First-principles data

At the WC level, rhombohedral In₂Ga₂AsP₃ [R3m] shows a volume of 24.1 A^3/atom.
According to PET-OMat-S (machine-learned potential), rhombohedral InAlPAs [R3m] (+3% biaxial strain in the (0001) plane) has a volume of 26.1 A^3/atom.
According to r²SCAN+SOC, monoclinic ZrMoSi₂ [P2₁/m] has an E_f of -0.55 eV atom⁻¹.
At the DFT-r2SCAN level, SrYAgSe3 [C2/m] shows a unit-cell parameter a of 18.12 Å, a lattice parameter b of 4.129 Å, a c of 8.644 Å, a mass density of 5.499 g/cc, an average nearest-neighbor distance ⟨dNN⟩ of 2.822 Å and a conventional unit-cell parameter β of 103.2 °.
At the PET-OMat-S (machine-learned potential) level, orthorhombic Hg₅S₄Se [Imm2] shows a Voigt–Reuss–Hill shear modulus of 16.49 GPa, a polycrystalline Young's modulus (Hill) of 44.33 GPa, a Poisson's ratio (Hill) of 0.344, an isotropic aggregate VP of 3.092 km/s, a transverse acoustic velocity vT in polycrystalline form of 1.508 km/s and an elastic Debye temperature θD of 166.7 K.
According to DFT (LDA), cubic ZrRuTe [F4̄3m] (+1.6% uniaxial strain along [111]) has an energy difference ΔE with respect to the unstrained lattice of 2.680 meV atom⁻¹ and a uniaxial stress (+ tensile, − compressive) of 2.702 GPa.
At the r²SCAN+SOC level, NiAs-type CrTe [P6₃/mmc] shows a net magnetic moment μ of 2.00 Bohr magnetons per atom. Experimentally, it has a saturation moment per atom of 1.15 μB (NiAs type).
According to DFT-PBEsol, rhombohedral In₆WO₁₂ [R3̄] (-3.6% uniaxial strain along [0001]) has an energy difference ΔE with respect to the unstrained lattice of 10.53 meV atom⁻¹ and a uniaxial stress (+ tensile, − compressive) of -7.708 GPa.
At the DFT-r2SCAN level, tetragonal BeCu₂PbTe₄ [I4̄] (remark: metallic, and in good metals electrons carry most of the heat; the lattice part leaves out scattering by electrons, so may be too high) shows a minimum optical phonon frequency ω_min at the Γ point (imaginary modes negative) of 51.80 cm-1, an average lattice thermal conductivity at 300 K of 4.840 W/(m·K), a κL (⊥ c, 300 K) of 5.214 W/(m·K), a c-axis phonon thermal conductivity κph at T = 300 K of 4.091 W/(m·K) and a Tr(κL)/3 at 300 K with zero isotopic mass variance of 4.917 W/(m·K).
At the DFT-r2SCAN level, Ag2O3 [Fdd2] (remark: without LO-TO splitting) shows a highest phonon wavenumber at q = 0 (without LO–TO splitting) of 578 cm-1.
At the DFT-r2SCAN level, orthorhombic SrAgZn₂In [Imm2] shows a computed energy band gap of 0.00 eV.
According to OFR2, pseudowollastonite-type SrSiO₃ (+3.6% biaxial strain in the (001) plane, other dimensions held) has a computed minimum direct band gap of 4.461 eV.
At the MACE-MPA-0 (machine-learned potential) level, orthorhombic NaH₂I [Pmmn] (remark: without LO-TO splitting) shows a highest phonon wavenumber at q = 0 (without LO–TO splitting) of 4338 cm-1.
According to SevenNet-l3i5 (machine-learned potential), monoclinic BaSr₂Zn₃O₆ [C2] has an E_f of -2.06 eV atom⁻¹.
At the PET-MAD-S 1.6 (machine-learned potential) level, orthorhombic PbCd₃SeTe₃ [Pmm2] (remark: without LO-TO splitting) shows a highest phonon wavenumber at q = 0 (without LO–TO splitting) of 161 cm-1.
At the GLLB-SC level, orthorhombic Be₂C₃ [Pnnm] shows a reciprocal of the direction-averaged inverse hole effective mass of 0.924 m_e.
At the DFT-PBEsol level, monoclinic GaAl₃N₃P [Cm] (-1.5% biaxial strain in the (010) plane) shows a volume of 12.6 A^3/atom.
At the r²SCAN+rVV10 level, trigonal TaNbSi₂C₄ [P3m1] shows a near-Fermi-level density of states (DOS, window half-width ≈ 0.2 eV) of 0.348 states/eV per atom.
According to PBEsol+DMFT, Ru4C2SSe [P-6m2] has a maximum long-time d-shell magnetic moment in the paramagnetic phase of 0.125 Bohr magnetons, a largest unscreened (instantaneous) d-shell local moment of 1.568 Bohr magnetons and a mass enhancement m*/m of 1.195.
According to DFT-r2SCAN, rhombohedral ScAl₃N₄ [R3m] has a volume of 11.4 A^3/atom.
At the N12 level, hexagonal Ni₃SbSn₂ [P6/mmm] shows a volume of 16.7 A^3/atom.
According to DFT-PBEsol, tetragonal CaIrSn [P4/nmm] (+1.5% biaxial strain in the (001) plane) has a near-Fermi-level density of states (DOS, window half-width ≈ 0.2 eV) of 0.491 states/eV per atom, an energy difference ΔE with respect to the unstrained lattice of 5.183 meV atom⁻¹ and a mean biaxial stress (tension positive) of 2.397 GPa.
According to WC, tetragonal Zn₂SnS₄ [I4̄] (on the lattice of Zn2SnSe4) has a computed minimum direct band gap of 1.176 eV.
At the optB88-vdW level, orthorhombic Sr₂CaF₆ [Immm] shows a CBM effective mass of 0.52 m_e.